DFT results

[HSE06 with spin-orbit coupling where it matters, averaged at 300 K, over all directions] tetragonal Hg2Mg3Te5 (space group #119): mean hole mass in HSE06 = 0.70 mₑ
[HSE06 with spin-orbit coupling where it matters, averaged at 300 K, over all directions] wurtzite GaP (space group P63mc): mean hole mass in HSE06 = 0.64 mₑ; vs experiment: GaP (F-43m): hole mass = 0.67 m_e (300 K)
[HSE06 with spin-orbit coupling where it matters, averaged at 300 K, over all directions] tetragonal AgCd2InSe4 (space group #121): mean hole mass in HSE06 = 0.71 mₑ
[HSE06 with spin-orbit coupling where it matters, averaged at 300 K, over all directions] monoclinic BeP2 (space group #15): mean hole mass in HSE06 = 0.43 mₑ
[HSE06 with spin-orbit coupling where it matters, averaged at 300 K, over all directions] orthorhombic CuInMgTe3 (space group #20), carriers: holes: mean hole mass in HSE06 = 0.54 mₑ
[HSE06 with spin-orbit coupling where it matters, averaged at 300 K, over all directions] chalcopyrite As2BeSi: mean hole mass in HSE06 = 0.38 mₑ
[HSE06 with spin-orbit coupling where it matters, averaged at 300 K, over all directions] monoclinic Cu3GaIn2Se6 (space group #5): mean hole mass in HSE06 = 0.75 mₑ
[HSE06 with spin-orbit coupling where it matters, averaged at 300 K, over all directions] monoclinic Ag3P7Pb (space group #11): mean hole mass in HSE06 = 0.72 mₑ
[HSE06 with spin-orbit coupling where it matters, averaged at 300 K, over all directions] orthorhombic CuLuS3Sr (space group #63): mean hole mass in HSE06 = 0.95 mₑ
[HSE06 with spin-orbit coupling where it matters, averaged at 300 K, over all directions] defect chalcopyrite ZnGa2Te4 (space group I-4): mean hole mass in HSE06 = 0.53 mₑ
[HSE06 with spin-orbit coupling where it matters, averaged at 300 K, over all directions] hexagonal antiperovskite Ba3NSb (space group #194): mean hole mass in HSE06 = 0.32 mₑ
[HSE06 with spin-orbit coupling where it matters, averaged at 300 K, over all directions] Hg2BeTe3 (space group Cc), carriers: holes: mean hole mass in HSE06 = 0.43 mₑ
[HSE06 with spin-orbit coupling where it matters, averaged at 300 K, over all directions] hexagonal AsBBa3O3 (space group #194), carriers: holes: mean hole mass in HSE06 = 0.70 mₑ
[HSE06 with spin-orbit coupling where it matters, averaged at 300 K, over all directions] PrCd3P3 (space group P63/mmc) (remark: without spin-orbit coupling): mean hole mass in HSE06 = 0.42 mₑ
[HSE06 with spin-orbit coupling where it matters, averaged at 300 K, over all directions] monoclinic AgCd2GaSe4 (space group #8): mean hole mass in HSE06 = 0.53 mₑ
[HSE06 with spin-orbit coupling where it matters, averaged at 300 K, over all directions] DyAgTe2 (space group P-421m) (remark: without spin-orbit coupling): mean hole mass in HSE06 = 0.41 mₑ
[HSE06 with spin-orbit coupling where it matters, averaged at 300 K, over all directions] orthorhombic HfN4Zr2 (space group #62), carriers: holes: mean hole mass in HSE06 = 0.79 mₑ
[HSE06 with spin-orbit coupling where it matters, averaged at 300 K, over all directions] BiRhS (space group P213): mean hole mass in HSE06 = 0.38 mₑ
[HSE06 with spin-orbit coupling where it matters, averaged at 300 K, over all directions] BaAg2SnS4 (space group I222): mean hole mass in HSE06 = 0.48 mₑ
[HSE06 with spin-orbit coupling where it matters, averaged at 300 K, over all directions] orthorhombic Ba2Ge2Te5 (space group #33): mean hole mass in HSE06 = 1.37 mₑ
[HSE06 with spin-orbit coupling where it matters, averaged at 300 K, over all directions] tetragonal GeMgP2 (space group #122): mean hole mass in HSE06 = 0.45 mₑ
[HSE06 with spin-orbit coupling where it matters, averaged at 300 K, over all directions] monoclinic Au2CdSe2SnTe2 (space group #5): mean hole mass in HSE06 = 0.69 mₑ
[HSE06 with spin-orbit coupling where it matters, averaged at 300 K, over all directions] monoclinic As3Be2PSn2 (space group #5): mean hole mass in HSE06 = 0.30 mₑ
[HSE06 with spin-orbit coupling where it matters, averaged at 300 K, over all directions] orthorhombic AsCuGeSe (space group #29), carriers: holes: mean hole mass in HSE06 = 0.42 mₑ